DFT results

Compound, Space group, System, Theory, Remark, Result
a-In-Zn-O (cation ratio In:Zn = 2:1), -, "O atom (bonded to 4 In at 2.19 to 2.27 Å), defect-free, melt-quenched sample 8", r2SCAN with semicore states, such values missed their lab check; a learned potential made the glass, quadrupole coupling C_Q of ¹⁷O 2.70 MHz
interstitial O near the interface of SiO2 on Si(110), -, "1.2 Å into the Si from interface 2, bonded to 2 Si at charge 0, bonded to 2 Si at charge -2", HSE06, one site in one model; a metastable level; its rebonding leaves an atom further out short of a bond; a charge may be bound only by the small cell; this method missed its lab check, vertical level above valence band of Si (charge -1 to -2) 1.30 eV; relaxation energy after the vertical transition (charge -1 to -2) 0.27 eV; vertical level above valence band of Si (charge -2 to -1) 0.78 eV; relaxation energy after the vertical transition (charge -2 to -1) 0.26 eV; mass-weighted displacement ΔQ between the charge states (-1/-2) 1.8 amu^½ Å
bare Ag(111), -, "ordered monolayer of the carboxylic acid C11H5F17O2 (R-COOH → RCOO* + ½ H2, R = 1H,1H,2H,2H-perfluorodecyl), 3.47 molecules per nm², 1 per cell", optB88-vdW on rev-vdW-DF2 geometries, this kind of calculation missed its lab check; such changes were mostly too negative; noisy by about 0.05 eV, change in work function on coating 1.54 eV
CO on GaN(0001) whose topmost Ga atoms carry H at 75% occupancy, -, molecularly adsorbed at 0.95 per nm², r2SCAN+rVV10, the slab has an unscreened polarization field, shortest bond from adsorbate C to surface Ga 2.23 Å; largest change in C-O bond length on adsorption -0.007 Å
N at the Σ19 (116)[1-10] symmetric tilt grain boundary in bcc W, -, "interstitial, 1.62 solute atoms per nm²", PBEsol with spin–orbit coupling + Landauer transport, the same calculation in r2SCAN missed its lab check on pure metals' clean boundaries; may not be converged, specific resistance added to the clean boundary's -0.12 fΩ m²; specific resistance 1.30 fΩ m²; mean electron reflection probability 51.4 %; Landauer conductance per area 0.3954 ×10¹⁵ S/m²
anatase TiO₂, #141, "substitutional Cr on the Ti site, charge +1, spin 1/2, about Cs symmetry, nucleus: O with 1 Cr at 1.90 Å and 2 Ti at 1.96 to 1.98 Å, 1.9 Å from the atom with the most spin, mean of 2 alike", r2SCAN on HSE06 geometries, in a test radical the isotropic part was over 25% off the all-electron value, isotropic ¹⁷O hyperfine coupling a -0.88 MHz; axial ¹⁷O hyperfine coupling b (A∥ = a + 2b) -5.39 MHz
a-Ga-Zn-O (cation ratio Ga:Zn = 2:1), -, "O atom (bonded to 3 Ga and 1 Zn; 3.05 Å from the defect) at an O vacancy (charge 0; the missing O was bonded to 2 Ga and 1 Zn; nearest metals Ga at 1.4 Å, Ga at 1.5 Å, Zn at 2.1 Å, Zn at 3.1 Å and Ga at 3.1 Å)", r2SCAN, not checked against measurements; a learned potential made the glass; with the core hole its sign may differ, initial-state O 1s binding-energy shift (relative to its element's mean in the defect-free film) 0.33 eV; initial-state O 1s binding-energy shift (relative to the same atom without the defect) 0.08 eV
a-In-Zn-O (cation ratio In:Zn = 1:5), -, "O atom (bonded to 4 Zn; 2.84 Å from the defect) at an O vacancy holding one H (charge +1; as H on metal; the missing O was bonded to 4 Zn; nearest metals Zn at 1.9 Å, Zn at 2.0 Å, Zn at 2.0 Å, Zn at 2.6 Å and In at 3.0 Å)", LAK on r2SCAN geometries, such values missed their lab check; a learned potential made the glass, quadrupole coupling C_Q of ¹⁷O 3.85 MHz